Calculated properties

| compound | theory | remark | log10 of an upper bound on the high-pressure rate constant in s⁻¹ (200 °C) | log10 of an upper bound on the high-pressure rate constant in s⁻¹ (300 °C) | log10 of an upper bound on the high-pressure rate constant in s⁻¹ (400 °C) |
|---|---|---|---|---|---|
| gas-phase reaction InH2(vinyl) → InH2 + vinyl | a collision-limit estimate on CCSD(T)//PBE0-D3(BJ) | not checked against measurements | -15.5 | -9.7 | -5.6 |
| gas-phase reaction MoCp(allyl)(CO)2 → MoCp(CO)2 + allyl | a collision-limit estimate on ωB97M(2)//PBE0-D3(BJ) | not checked against measurements; a ground state's spin is unsure | -19.4 | -12.4 | -7.6 |